DFT-HSE06 run on La substituting for Ti in a stack of amorphous HfO2 sandwiched between TiN(001) electrodes, site coordinated to 5 N and 1 O, 0.7 Å from the electrode's surface plane at interface 1, 8.6×10¹³ cm⁻² (remark: one site in one model) finished: lanthanum Bader charge = 1.94 e